[ωB97X-D3(BJ)] gaseous H2SO4, name: sulfuric acid: shortest S-O bond length = 1.417 Å, longest S-O bond length = 1.583 Å, O-H bond length = 0.968 Å